{"formula": "Rb8Sr6Lu6SnTe7O42", "sg": "No. 2", "xc": "DFT (r2SCAN)", "volume [Å³ per atom]": 13.8}
{"formula": "alpha-cristobalite germanium oxide", "sg": "No. 92", "observed": "GeO2 (rutile, P42/mnm): optical gap = 5.35 eV (direct-allowed transition)", "xc": "hybrid DFT (HSE06)", "calculated Eg [eV]": 5.45}
{"formula": "manganous fluoride (MnF2)", "sg": "No. 166", "observed": "MnF2 (P42/mnm): formation enthalpy = -189 kcal/mol (single crystal, 298 K)", "xc": "r²SCAN+U", "formation energy [eV atom⁻¹]": -2.86}
{"formula": "SnGe2Sb", "sg": "No. 88", "xc": "r²SCAN+rVV10", "magnetic moment [μB per atom]": 0.00}
{"formula": "Y8Si", "sg": "No. 2", "xc": "DFT (r2SCAN)", "remark": "the magnetic order is undecided", "magnetic moment [μB per atom]": 0.34}
{"formula": "TaVO5", "sg": "No. 85", "xc": "DFT (r2SCAN)", "crystal density [g/cm3]": 5.70, "formation energy with respect to competing phases [meV per atom]": 26, "cohesive energy Ec [eV atom⁻¹]": 6.64}
{"formula": "Sr2IrO5", "sg": "P21/c", "xc": "DFT (r2SCAN)", "formation energy [eV atom⁻¹]": -2.07}
{"formula": "chalcopyrite copper aluminum selenide", "observed": "band gap = 2.67 eV (direct)", "xc": "hybrid DFT (HSE06)", "calculated min. direct gap [eV]": 2.33}
{"formula": "CaSiO2", "sg": "No. 4", "xc": "DFT (r2SCAN)", "crystal density [g/cm3]": 2.80, "formation energy with respect to competing phases [meV per atom]": 78, "cohesive energy Ec [eV atom⁻¹]": 5.94}
{"formula": "CaIr5Si3", "sg": "No. 176", "xc": "PET-MAD, harmonic, on a structure that the potential relaxed and DFT didn't", "wavenumber of the lowest-lying q = 0 optical phonon computed with an ML potential (negative for an unstable mode) [cm⁻¹]": 49, "highest Γ-point phonon frequency without LO-TO splitting (machine-learning potential) [cm⁻¹]": 437, "lowest phonon frequency at cell-doubling wavevectors from a machine-learning potential (negative if imaginary) [cm⁻¹]": 28, "MLIP minimum phonon frequency ω_min (negative if imaginary, otherwise 0) [cm⁻¹]": 0, "highest phonon wavenumber calculated with a machine-learning force field [cm⁻¹]": 437, "⟨ωph⟩ (ML potential) [cm⁻¹]": 207}
{"formula": "Cs3RbAu4", "sg": "No. 164", "xc": "DFT (r2SCAN)", "magnetic moment [μB per atom]": 0.00}
{"formula": "SrCaAgF5", "sg": "No. 63", "xc": "DFT (r2SCAN)", "crystal density [g/cm3]": 4.71, "formation energy with respect to competing phases [meV per atom]": 20, "cohesive energy Ec [eV atom⁻¹]": 4.84}
{"formula": "NaLaAlMoO6", "sg": "No. 129", "xc": "hybrid DFT (HSE06)", "volume [Å³ per atom]": 11.3}
{"formula": "ScGe2As4", "sg": "P-3m1", "xc": "r²SCAN+rVV10", "magnetic moment [μB per atom]": 0.00}
{"formula": "IrZn2Sb", "sg": "P41212", "xc": "r²SCAN+rVV10", "volume [Å³ per atom]": 18.1}
{"formula": "Ba2CoO4", "sg": "No. 14", "xc": "hybrid DFT (HSE06)", "calculated Eg [eV]": 3.08}
{"formula": "Sr2TiO3", "sg": "No. 71", "xc": "the RPA on formation and cohesion (on r²SCAN's orbitals)", "remark": "from hcp Ti", "RPA-calculated E_form [eV atom⁻¹]": -2.92}
{"formula": "Y6As5S", "sg": "P3112", "xc": "r²SCAN+rVV10", "volume [Å³ per atom]": 23.9}
{"formula": "InSbSe (0 0 1) surface", "sg": "No. 6", "xc": "r²SCAN+rVV10", "surface formation energy [J/m^2]": 0.14}
{"formula": "BaCoPd4", "sg": "No. 187", "xc": "DFT (PBEsol)", "G-modulus [GPa]": 43, "Young's modulus of elasticity [GPa]": 114}
{"formula": "MgZnO2", "sg": "No. 26", "xc": "DFT (r2SCAN)", "formation energy [eV atom⁻¹]": -2.25}
{"formula": "AgBi2Te4", "sg": "No. 166", "xc": "r²SCAN+rVV10", "magnetic moment [μB per atom]": 0.00}
{"formula": "Mn2SnSiO6", "sg": "No. 62", "xc": "the learned potential PET-OMATPES, at its own relaxed structure and not DFT's", "MLIP-relaxed volume [Å³ per atom]": 12.19, "formation energy from a machine learning potential at its own optimized geometries [eV atom⁻¹]": -2.148, "ML-potential decomposition energy (negative if stable, all structures relaxed with the same potential) [meV per atom]": 115}
{"formula": "L21 Co2CrSi (2 1 1) surface", "xc": "DFT (r2SCAN)", "surface formation energy [J/m^2]": 2.87}
{"formula": "KAgFe2S4", "sg": "No. 7", "xc": "DFT (r2SCAN)", "formation energy [eV atom⁻¹]": -0.68}
{"formula": "SrCaSi2F12", "sg": "P2", "xc": "DFT (r2SCAN)", "formation energy [eV atom⁻¹]": -3.76}
{"formula": "Ba8Mn8O21 (1 1 0) surface", "sg": "No. 5", "xc": "DFT (r2SCAN)", "surface formation energy [J/m^2]": 1.05}
{"formula": "Cs2NiO3", "sg": "Cmcm", "xc": "DFT (r2SCAN)", "max. atomic moment [Bohr magnetons]": 1.97, "magnetization [T]": 0.00, "energy of the lowest non-ferromagnetic order relative to the ferromagnetic state [meV per magnetic atom]": -1}
{"formula": "defect chalcopyrite zinc aluminum selenide", "xc": "DD-RSH-CAM with spin-orbit coupling", "calculated excess of the smallest direct bandgap over the fundamental bandgap at the DD-RSH-CAM level [eV]": 0.00}
{"formula": "Fe4Co3Ni", "sg": "P4/mmm", "xc": "DFT (r2SCAN)", "bulk elastic modulus [GPa]": 196}
{"formula": "copper(I) ferrite (CuFeO2)", "sg": "No. 161", "observed": "CuFeO2 (R-3m): formation enthalpy = -512.9 kJ/mol (298 K)", "xc": "r²SCAN+U", "formation energy [eV atom⁻¹]": -1.10}
{"formula": "La2Mn3Pd9P4Te3", "sg": "No. 174", "xc": "DFT (PBEsol)", "formation energy [eV atom⁻¹]": -0.62}